Calculated properties

formula  case  theory  remark  result
N on O's site near the interface of amorphous Al2O3 on amorphous InGaZnO4  0.4 Å into the amorphous Al2O3 from interface 2, at a site bonded to 2 Al + 2 In  hybrid DFT (HSE06)  one site in one model; a metastable level; includes a wider rearrangement of the stack; this method missed its lab check; includes rebonding  vertical CTL (+1 → +2) referenced to the VBM of a-InGaZnO4 0.23 eV; energy gained by relaxing the defect in charge state +2 from the geometry of charge state +1 1.90 eV; mass-weighted atomic displacement on charge capture or emission, ΔQ (+2/+1) 19.6 amu^½ Å
Ga on Si's site near the interface of amorphous SiO2 on amorphous InGaZnO4  5.7 Å into the amorphous SiO2 from interface 2, at a site bonded to 4 O  hybrid DFT (HSE06)  one site in one model; a metastable level; this method missed its lab check  vertical CTL (0 → -1) referenced to the VBM of a-InGaZnO4 2.80 eV; energy gained by relaxing the defect in charge state -1 from the geometry of charge state 0 1.88 eV; mass-weighted atomic displacement on charge capture or emission, ΔQ (0/-1) 5.3 amu^½ Å
interstitial-type O defect near the boundary of non-crystalline HfO2 on non-crystalline InGaZnO4  position 3.8 Å into a-HfO2 from interface 1, 3 Hf nearest neighbours at charge +2, 1 Ga + 2 Hf + 1 In nearest neighbours at charge -2  hybrid DFT (HSE06)  one site in one model; a metastable level; the defect moves or rebonds away from this site; this method missed its lab check; includes rebonding  vertical CTL (+1 → 0) referenced to the VBM of a-InGaZnO4 2.55 eV; energy gained by relaxing the defect in charge state 0 from the geometry of charge state +1 1.43 eV; mass-weighted atomic displacement on charge capture or emission, ΔQ (+1/0) 15.0 amu^½ Å